When NaLiPaI6 [P-31c] is calculated with r2SCAN+rVV10, the distance between the nearest lithium and iodine atoms is 2.99 angstrom, the distance between the nearest protactinium and iodine atoms is 3.03 angstrom and the distance between the nearest sodium and iodine atoms is 3.18 angstrom.
When Sr4Au2Zn [R-3m] is calculated with r²SCAN, the distance between the nearest gold and zinc atoms is 2.55 angstrom and the distance between the nearest strontium and gold atoms is 3.27 angstrom.
When PdGa3Sn [P21/m] is calculated with r²SCAN, the Pd-site V_zz is -2.80 ×10²¹ V/m², the asymmetry parameter of the electric field gradient at Pd is 0.32, the Pd NQCC (absolute value) is 44.8 MHz, the highest Pd NQR frequency is 13.2 MHz, the Sn-site V_zz is 7.42 ×10²¹ V/m² and the asymmetry parameter of the electric field gradient at Sn is 0.37.
When SrMgAgSn2 [I-4m2] is calculated with r²SCAN, the formation energy from the elements is -0.47 eV per atom.
We ran r²SCAN on Sr2Ir [Fm-3m] and found that its second-order elastic constant C11 is 92.3 GPa, its second-order elastic constant C12 is 15.7 GPa and its second-order elastic constant C44 is 9.3 GPa.
When C10H6F3LiN6 [P-1] is calculated with r2SCAN+rVV10, the number of 2p electrons per fluorine atom in filled states is 5.2 and the occupied F 2p band centre relative to the VBM is -5.72 eV.
When La2MgZnTe5 [Cmc21] is calculated with r2SCAN+rVV10, the number of 5d electrons per lanthanum atom in filled states is 1.9, the number of 4f electrons per lanthanum atom in filled states is 0.2, the occupied La 4f band centre relative to the VBM is -1.52 eV, the number of 3d electrons per zinc atom in filled states is 10, the occupied Zn 3d band centre relative to the VBM is -7.02 eV and the number of 5s electrons per tellurium atom in filled states is 1.8.
When La3PtGa3 [Imm2] is calculated with r²SCAN, the formation energy from the elements is -0.83 eV per atom.
We ran r²SCAN on LaPdAu [P-62m] and found that its volume-normalised absorption cross-section of a small spherical particle in water over 400–700 nm is 17 μm²/μm³ and its volume-normalised absorption cross-section of a small spherical particle in water over 700–1350 nm is 6.7 μm²/μm³.
We ran r²SCAN on Zr2IrPt [Amm2] and found that its colour parameter L* is 77, its color coordinate a* is 0.00, its CIELAB b* is 1 and its C* (CIELAB color) is 1.
We ran r2SCAN+rVV10 on Al4SnSe7 [Pc] and found that its electron effective mass at 4° from the a axis is 0.30 m_e, its effective mass of electrons along the crystallographic b axis is 1.3 m_e and its electron effective mass along a direction 4° from the reciprocal axis c* is 1.4 m_e.
When Na2MgZr2Se6 [C2/m] is calculated with r2SCAN+rVV10, the distance between the nearest zirconium and selenium atoms is 2.69 angstrom, the distance between the nearest magnesium and selenium atoms is 2.74 angstrom and the distance between the nearest sodium and selenium atoms is 2.94 angstrom.